r2SCAN meta-GGA predicts that Pt substituting for Si (Pt_Si) in hexagonal vanadium disilicide (VSi2) (P6_222, No. 180) (remark: not checked against measurements) has a defect formation energy relative to the lowest-energy Pt site at the V-rich limit where a native defect becomes spontaneous of 0.00 eV, a defect formation energy relative to the lowest-energy Pt site at the Si-rich limit where a native defect becomes spontaneous of 4.03 eV and an E_f − E_f,min for Pt sites at mid-range chemical potentials of 1.40 eV.

r²SCAN+rVV10 gives the reaction SiMe2(NMe2)2 → C6H17N2Si* + H* (by C-H scission; SiMe2(NMe2)2 = bis(dimethylamino)dimethylsilane) on bare Mo(110) slab (1.12 nm² of surface per supercell) a q_Bader of the reacting Mo atom at the transition state of 0.18 e, a q_Bader of the reacting C atom at the transition state of -1.02 e and a q_Bader of the reacting H atom at the transition state of -0.17 e.

HSE06 hybrid DFT predicts that Cu adatom on free-standing monolayer 2H-MoSe2 (remark: such sites, shapes and spins missed their lab check) has a vertical height of Cu above the outermost atomic layer of the monolayer, charge state 0 of 1.37 angstrom, a Bader partial charge on the Cu atom, cell charge 0 of 0.34 e, a total spin moment, charge state -1 of 0.0 μB, a dNN(Cu–Se), q = -1 of 2.53 angstrom, a vertical height of Cu above the outermost atomic layer of the monolayer, charge state -1 of 1.76 angstrom and a Bader partial charge on the Cu atom, cell charge -1 of 0.11 e.

r²SCAN+rVV10//rev-vdW-DF2 predicts that dissociation of adsorbed HCl into Cl* and H* on Ir(111) at a Cl precoverage of 6.8 nm⁻² (slab area 1.03 × 10⁻¹⁴ cm² per cell) (remark: the same calculation in rev-vdW-DF2 missed its lab check on clean surfaces' barriers; any barrier to entering the layer is left out) has a transition-state energy relative to the gas-phase reactant of -0.33 eV.

B2GP-PLYP-D3(BJ)//ωB97X-D3(BJ) predicts that the gas-phase dissociation Sb(NMe2)2 → Sb(NMe2) + NMe2 (remark: not checked against measurements; a ground state's spin is unsure) has a bond dissociation energy at 0 K of 2.08 eV.

LDA on r²SCAN geometries predicts that the extrinsic SF on (0001) in hexagonal elemental ruthenium (Ru) (P6_3/mmc, No. 194) (remark: not checked against measurements) has a planar fault energy of 1039 mJ/m².

r²SCAN+rVV10 gives polar o-Hf0.5Zr0.5O2 with 6.25% of the cations replaced by Sn (film orientation (111), biaxial strain 0%, alloy model: one Hf15Zr15Sn2O64 SQS, domain state: single, tensor axes: 1 = long axis, 3 = P direction from the fluorite reference) (remark: not checked against measurements) a stiffness matrix element C44 of 93 GPa, a stiffness matrix element C55 of 88 GPa and a stiffness matrix element C66 of 131 GPa.

ωB97M-V with measured sublimation enthalpies predicts that the reaction 1/2 [RhCl(PF3)2]2(g) → Rh(s) + 2 PF3(g) + 1/2 Cl2(g) (remark: this method missed its lab check) has a reaction enthalpy at 298 K of 1.54 eV.

harmonic transition-state theory on RPBE//rev-vdW-DF2 gives Al(Me-amd)Cl* + Cl* formation from Al(Me-amd)Cl2* on the Al/Sc-terminated (111) facet of Al3Sc (Me-amd: N,N'-dimethylacetamidinate) (remark: an earlier saddle may be higher) a lg(k_rev/s⁻¹) at 300 °C, site-normalised, unit coverages of 7.4 and a common logarithm of the reaction probability per molecule striking the surface from the gas at 300 °C of -7.0.

HSE06 hybrid DFT gives B on C's site in 3C-SiC (F-43m) (3C polytype, charge +1, spin 1, about C3v symmetry, nucleus: Si with 3 C at 1.86 to 1.88 Å and 1 B at 2.02 Å, 2.02 Å from the atom with the most spin, mean of 3 alike) (remark: the ground state is unsure; the isotropic part lacks core polarization) a ²⁹Si isotropic hyperfine coupling constant of 4.46 MHz and an axial component b of the ²⁹Si hyperfine tensor (A∥ = a + 2b) of -10.1 MHz.

CCSD(T)//ωB97X-D3(BJ) predicts that gaseous BCl3(NH3) (name: amminetrichloroboron) (remark: not checked against measurements) has an ionization energy without geometry relaxation of 10.66 eV and an IP_ad of 10.15 eV.

PBEsol on r²SCAN geometries predicts that the extrinsic stacking fault on (0001) in Ge (P63/mmc) (remark: not checked against measurements) has a planar fault energy of -114 mJ/m².

r²SCAN+rVV10 gives tetrakis(dimethylamido)hafnium adsorbed on a full inhibitor layer of butanoic acid (bound by nPrCOOH + OH* → C4H7O2* + H2O; 3.4 per nm²) on a-SiO2 slab with 4.1 surface OH per nm² (1.45 nm² of surface per supercell) (remark: one patch of a glass that a learned potential made; the slab has a lower form) a closest approach of the molecule's Hf to any inhibitor H atom of 3.13 angstrom, a height of the precursor Hf atom above the topmost heavy atom of the undisturbed layer of 0.0 angstrom and a net Bader charge on the adsorbed molecule of 0.04 e.

r²SCAN+rVV10 gives SiF4 on bare tetragonal rutile TiO2(110) (undissociated, 0.87 molecules/nm²) (remark: at best metastable, as a reacted form is lower in r2SCAN+rVV10) a Bader charge on the adsorbate (net, positive for electron loss) of 0.00 e and a ΔE_vac on adsorption of -0.37 eV.

PBEsol on r²SCAN+rVV10 geometries gives NaCl-type MgO with 2 Be substituted for Mg per 16 formula units (one quasi-random cell, (111) film clamped to the lattice of TiN, space group P1, pseudocubic axes a ≤ b ≤ c) (remark: this method missed its lab check) an ε∞ along a of 3.19, a high-frequency relative permittivity ε∞ in the b direction of 3.19 and a cc component of the high-frequency dielectric tensor ε∞ of 3.21.

HSE06 hybrid DFT predicts that the (102)/[010] symmetric tilt GB of rutile SnO2 (remark: from thin grains and few k-points, so it can be tenths of an eV off) has a computed Eg of 2.71 eV, an EHO − E_VBM(bulk) of 0.06 eV and a lowest unoccupied state relative to the bulk CB minimum of -0.17 eV.

transition-state theory on r²SCAN+rVV10 predicts that tricarbonyl(trimethylenemethane)ruthenium adsorbed on a full inhibitor layer of butylphosphonic acid (bound by BuPO3H2 → PC4H10O3* + H*; 3.8 per nm²) on clean C54-TiSi2(001) (1.57 nm² of surface per supercell) (remark: not checked against measurements; the slab has a lower form; with estimated vibrations) has an Arrhenius Ea for molecular desorption at 250 °C of 0.61 eV, a log10 of the pre-exponential for desorption of the adsorbed molecule without reaction, in s⁻¹, at 250 °C of 17.6, a 150 °C rate constant for desorption as the intact molecule, as log10(k/s⁻¹) of 10.2, a 250 °C rate constant for desorption as the intact molecule, as log10(k/s⁻¹) of 11.6 and a 350 °C rate constant for desorption as the intact molecule, as log10(k/s⁻¹) of 12.6.

r²SCAN with HSE06 band edges gives Sn substituting for Se (Sn_Se) in zinc-blende ZnSe (optimal growth conditions for doping, Sn at 0 eV and Se at -1.7 eV on a chemical-potential scale where the pure elements are 0) (remark: an unsure finite-size correction; not checked against measurements) a defect formation energy of the +4 charge state for EF at the valence band edge of 0.48 eV and a defect formation energy of the +3 charge state for EF at the valence band edge of 0.79 eV.

HSE06 hybrid DFT predicts that triclinic Ta6S (P-1, No. 2) (DFT-r2SCAN optimised structure, a0 < c0 < b0) has an average carrier speed at the Fermi level of 3.05 ×10⁵ m/s.

PBEsol ΔSCF on HSE06 geometries gives an O atom (bonded to 2 Hf at 2.10 to 2.33 Å and 2 Zr at 2.11 to 2.23 Å; 2.1 Å from the defect's centre; 3.0 Å into the orthorhombic Hf0.5Zr0.5O2 from the interface) at interstitial H (charge -1; 3.4 Å into the orthorhombic Hf0.5Zr0.5O2 from the interface) in a stack of orthorhombic Hf0.5Zr0.5O2(100)/amorphous SiO2 stack (remark: atoms' shifts narrowly missed their lab check; one small model of the interface; the alloy is an ordered stand-in) a core-level O 1s binding-energy shift (relative to the mean line inside the orthorhombic Hf0.5Zr0.5O2 without the defect) of -0.13 eV, an initial-state part of the O 1s shift (relative to the mean line inside the orthorhombic Hf0.5Zr0.5O2 without the defect) of -0.13 eV and a screening part of the O 1s XPS chemical shift, measured from the mean line position within the orthorhombic Hf0.5Zr0.5O2 with the defect absent of 0.00 eV.

PBEsol on HSE06 geometries gives the H–N complex (H_i–N_O) in α-aluminum(III) oxide (charge -1, spin 1/2, about C1 symmetry, nucleus: O with 4 Al at 1.85 to 1.94 Å and 1 H at 2.03 Å, 2.03 Å from the atom with the most spin) (remark: this charge is never the stable one) a ¹⁷O isotropic hyperfine coupling constant of -39.0 MHz, an anisotropic part b of the ¹⁷O hyperfine interaction (A∥ = a_iso + 2b) of -9.32 MHz, an e²qQ/h for ¹⁷O of 2.00 MHz and a net spin within the atom's Voronoi cell of 0.054 electrons.

transition-state theory on optB88-vdW//r²SCAN+rVV10 gives the reaction SiMe3(NMe2) → SiMe3* + NMe2* (SiMe3(NMe2) = (dimethylamino)trimethylsilane) on amorphous MoO3 slab with a surface OH density of 4.1 per nm², modeling the native oxide on molybdenum (surface cell area 1.46 nm², p = 10 Pa) (remark: r2SCAN+rVV10 missed its lab check on sticking probabilities; a lower, reacted state exists; an electron probably moves on adsorption; one patch of a glass that a learned potential made; the adsorbed molecule is an ion; the product can fall back, so it assumes a further step that takes 1 s; with estimated vibrations) a log10 of the net rate per site in s⁻¹ at 150 °C, ignoring competing reactions of -6.1, a log10 of the net rate per site in s⁻¹ at 250 °C, ignoring competing reactions of -5.5, a log10 of the net rate per site in s⁻¹ at 350 °C, ignoring competing reactions of -5.3 and a log10 of the net rate per site in s⁻¹ at 450 °C, ignoring competing reactions of -6.5.

CCSD(T)//ωB97X-D3(BJ) gives ion-pair production in the gas phase (e + RhCl(NH2) → RhCl⁺ + NH2⁻ + e) (remark: not checked against measurements; a ground state's spin is unsure) a thermochemical threshold at 0 K of 10.79 eV.

r²SCAN ΔSCF gives an In atom (with a share of the trapped electrons; neighbours O at 2.13, 2.14 and 2.53 Å; nearest metal Ga at 2.77 Å; 3.12 Å from the defect) at interstitial H (charge -1; as a hydroxyl; nearest metals Ga at 2.4 Å, Zn at 2.5 Å, In at 3.1 Å, Ga at 3.4 Å and Zn at 3.6 Å) in low-density amorphous InGaZnO4 (5.53 g/cm³) (remark: not checked against measurements; a learned potential made the glass; metals trap two of the electrons, and in HSE06 such forms are almost never as stable as charge +1; includes a lasting rearrangement of the glass; without the cell's charged background, about 0.2 eV higher per unit of positive charge) a XPS chemical shift ΔEb of the In 3d level relative to its mean in the defect-free film of -0.14 eV.